amorphous phase of In-Ga-Zn-O with 10:1:1 cation stoichiometry, In atom (bonded to 6 O; 2.35 Å from the defect) at an O vacancy (charge +2; the missing O was bonded to 3 In and 1 Ga; nearest metals Ga at 2.0 Å, In at 2.3 Å, In at 2.4 Å, In at 2.9 Å and In at 3.5 Å) / DFT-r2SCAN (remark: not checked against measurements; a learned potential made the glass; includes a lasting rearrangement of the glass; without the cell's charged background, about 0.2 eV higher per unit of positive charge; with the core hole its sign may differ) / initial-state chemical shift of the In 1s binding energy from its mean in the defect-free film: -0.35 eV / initial-state In 1s core-level binding energy shift relative to the same atom in the defect-free structure: -0.26 eV
bare amorphous InGaZnO4 surface, etch step *In + *OH + HCl(g) → *In-Cl + H2O(g) (HCl turning OH into H2O, with its Cl going to In; once the site has reacted with 1 HCl), cell area 1.16 nm² / RPBE//r2SCAN+rVV10 (remark: not checked against measurements; a higher saddle may lie on the way; one patch of a glass that a learned potential made; other bonds change too; the path doesn't form the gaseous product; the reference surface relaxed to a lower form) / largest cumulative energy rise from any state to a later one on the reaction and desorption pathway: 0.84 eV
Ni diffusion along the Σ9 (221)[1-10] STGB in fcc Al / RPBE (remark: the same calculation in r2SCAN missed its lab check) / energy of Ni in the substitutional position above its ground-state configuration there: 0.34 eV / energy of the Ni_Al–v_Al pair above the most favourable Ni configuration there: 0.50 eV / ΔE_int for Ni (interstitial or interstitialcy, relative to the most stable Ni state there): 0.00 eV
SiO2(101) (α-cristobalite, 4.9 single silanols/nm²), band of the skeletal bend at CH bonded to two C and Ru (mixed with the bend of CH bonded to two C and Ru; skeletal bend at Ru bonded to five C and two O; the higher in wavenumber of 2 such; one mode per cell) at the reacting site before the step O-Ru(EtCp)* + N2H4 → O-Ru(NHNH2)* + EtCpH (earlier: Ru(EtCp)(dmpd) binds at O-H and loses dmpd as Hdmpd; dmpd = 2,4-dimethylpentadienyl), simulation cell of 1.6 nm² / DFT-PBEsol (remark: not checked against measurements; another conformer than in r2SCAN+rVV10; rough, from few k-points) / total in-plane IR intensity per cell (both components added): 0.0 km/mol
Sb on W's site in amorphous W4N, mean over sites / PBEsol on r2SCAN geometries (remark: not checked against measurements; a learned potential made the glass) / substitution energy with bulk Sb and bulk W as reference states: 0.99 eV
hexagonal NTa (#189), C trapped at a vacancy of N, C in 5-fold Ta coordination / RPBE on rescaled r2SCAN geometries (remark: not checked against measurements; the lowest interstitial has a host atom off its site, which may take a high barrier to reach; in the undisturbed crystal it would dissolve less, bind to vacancies much more strongly and perhaps move faster) / E_b of interstitial C to the vacancy (no ZPE, E_b > 0 for attraction): 4.03 eV / energy released when the vacancy captures an interstitial C atom (positive if exothermic, with r²SCAN zero-point correction): 4.03 eV
the gas-phase protolysis Ir(EtCp)(CO)2 + N2H4 → Ir(NH2NH)(CO)2 + EtCpH, EtCpH: 1-ethylcyclopentadiene / ωB97M-V//ωB97X-D3(BJ) (remark: this method missed its lab check on activation energies) / Δ‡H at 298 K (singlet PES, referenced to separated reactants): 112.3 kJ/mol
aqueous oxidation of the Si-Si bond of SiH3-SiH3 (a cluster model of silicon) by H2O2 with HCl, 1 mol dm⁻³ preassociated etchant, 3 further water molecules treated explicitly, oxidation in more than one elementary step / LC-ωPBE-D3(BJ)/SMD//B3LYP-D4 (remark: this method missed its lab check; in ωB97M-V/SMD it lies below a neighboring minimum, so is no barrier from that side) / Gibbs free energy of TS2 (Si–O bond formation, Si–Si and O–O bond cleavage) relative to the separated reactants at 25 °C: 146.1 kJ/mol